Calculated properties

Q: What does LAK + Boltzmann transport with a constant mean free path give for YPd3S4 (space group Pm-3n) (r2SCAN structure) (remark: not checked against measurements)?
A: The orbital MR (B ⊥ I, Bλ = 100 T nm, three-axis average) is 2.7 %, the orbital MR (B ⊥ I, Bλ = 1000 T nm, three-axis average) is 67 %, the longitudinal orbital magnetoresistance Δρ/ρ at Bℓ = 100 T nm, averaged over three axes is 1.4 % and the longitudinal orbital magnetoresistance Δρ/ρ at Bℓ = 1000 T nm, averaged over three axes is 16 %.

Task: estimate the LAK + Boltzmann transport with a constant mean free path result for cubic Laves phase SrPd2 (space group Fd-3m) (r2SCAN structure) (remark: not checked against measurements).
Answer: orbital MR (B ⊥ I, Bλ = 100 T nm, three-axis average) 1.3 %, orbital MR (B ⊥ I, Bλ = 1000 T nm, three-axis average) 58 %, longitudinal orbital magnetoresistance Δρ/ρ at Bℓ = 100 T nm, averaged over three axes 0.37 % and longitudinal orbital magnetoresistance Δρ/ρ at Bℓ = 1000 T nm, averaged over three axes 8.1 %

Q: What does LAK + Boltzmann transport with a constant mean free path give for AlTa4C3 MAX phase (r2SCAN structure) (remark: not checked against measurements)?
A: The orbital MR (B ⊥ I, Bλ = 100 T nm, three-axis average) is 2.6 %, the orbital MR (B ⊥ I, Bλ = 1000 T nm, three-axis average) is 53 %, the longitudinal orbital magnetoresistance Δρ/ρ at Bℓ = 100 T nm, averaged over three axes is 1.2 % and the longitudinal orbital magnetoresistance Δρ/ρ at Bℓ = 1000 T nm, averaged over three axes is 18 %.

Q: What does PBEsol + Boltzmann transport with a constant mean free path give for PbZn5La2 (space group No. 63) (r2SCAN structure, axes a < c < b) (remark: not checked against measurements)?
A: The orbital MR (B ⊥ I, Bλ = 100 T nm, three-axis average) is 3.2 %, the orbital MR (B ⊥ I, Bλ = 1000 T nm, three-axis average) is 78 %, the longitudinal orbital magnetoresistance Δρ/ρ at Bℓ = 100 T nm, averaged over three axes is 1.6 % and the longitudinal orbital magnetoresistance Δρ/ρ at Bℓ = 1000 T nm, averaged over three axes is 31 %.

Task: estimate the r²SCAN with spin–orbit coupling + Boltzmann transport with a constant mean free path result for AlPt5P (space group No. 123) (r2SCAN structure) (remark: not checked against measurements).
Answer: orbital MR (B ⊥ I, Bλ = 100 T nm, three-axis average) 1.1 %, orbital MR (B ⊥ I, Bλ = 1000 T nm, three-axis average) 43 %, longitudinal orbital magnetoresistance Δρ/ρ at Bℓ = 100 T nm, averaged over three axes 0.26 % and longitudinal orbital magnetoresistance Δρ/ρ at Bℓ = 1000 T nm, averaged over three axes 10 %

Task: estimate the PBEsol + Boltzmann transport with a constant mean free path result for Al2Ru (space group No. 139) (r2SCAN structure) (remark: not checked against measurements; its Fermi surface is small, so slight doping could change this greatly; it has a gap, or nearly one, in some functional, so may be no metal).
Answer: orbital MR (B ⊥ I, Bλ = 100 T nm, three-axis average) 2.5 %, orbital MR (B ⊥ I, Bλ = 1000 T nm, three-axis average) 180 %, longitudinal orbital magnetoresistance Δρ/ρ at Bℓ = 100 T nm, averaged over three axes 0.12 % and longitudinal orbital magnetoresistance Δρ/ρ at Bℓ = 1000 T nm, averaged over three axes 2.9 %

Q: What does r²SCAN with spin–orbit coupling + Boltzmann transport with a constant mean free path give for PdAsS (space group No. 198) (r2SCAN structure) (remark: not checked against measurements)?
A: The orbital MR (B ⊥ I, Bλ = 100 T nm, three-axis average) is 2.3 %, the orbital MR (B ⊥ I, Bλ = 1000 T nm, three-axis average) is 63 %, the longitudinal orbital magnetoresistance Δρ/ρ at Bℓ = 100 T nm, averaged over three axes is 0.70 % and the longitudinal orbital magnetoresistance Δρ/ρ at Bℓ = 1000 T nm, averaged over three axes is 12 %.

Task: estimate the LAK + Boltzmann transport with a constant mean free path result for fluorite-type Sn2Pt (r2SCAN structure) (remark: not checked against measurements).
Answer: orbital MR (B ⊥ I, Bλ = 100 T nm, three-axis average) 1.0 %, orbital MR (B ⊥ I, Bλ = 1000 T nm, three-axis average) 37 %, longitudinal orbital magnetoresistance Δρ/ρ at Bℓ = 100 T nm, averaged over three axes 0.52 % and longitudinal orbital magnetoresistance Δρ/ρ at Bℓ = 1000 T nm, averaged over three axes 9.0 %